DFT results

Formula; Case; Method; Remark; log10(r_net / s⁻¹) per site at 250 °C, competing reactions neglected; log10(r_net / s⁻¹) per site at 400 °C, competing reactions neglected; log10(r_net / s⁻¹) per site at 550 °C, competing reactions neglected
Mo(110) (clean surface); "reaction MoO2Cl2 → MoO2Cl* + Cl* at a full inhibitor layer of C6H6 (bound by C6H6 → C6H5* + ½ H2; 2.6 per nm²), less one molecule per cell,, 1.54 nm² surface unit cell, gas-phase pressure of 10 Pa"; transition-state theory on r2SCAN+rVV10; "not checked against measurements; the product can fall back, so it assumes a further step that takes 1 s; with estimated vibrations"; -1.5; -1.2; -1.0